Calculated properties

Ir self-diffusion along the coherent interface of Ir(111) with Ru(0001), 1:1 coincidence cell, rotation angle 0°, Ru strained by 0.5% and 0.5% by GGA-PBEsol (remark: the same calculation in r2SCAN missed its lab check; an idealized interface; metastable, as the host can rebuild around the defect) -> iridium self-interstitial formation energy 9.09 eV